C₁₄H₁₆Cl₂GaNP₂S₂ [#2] by r²SCAN+rVV10 => mean Bader charge (N) -2.15 e, mean Bader charge (H) 0.07 e, mean Bader charge (Ga) 1.48 e, mean Bader charge (C) -0.23 e, mean Bader charge (P) 2.83 e, mean Bader charge (S) -0.83 e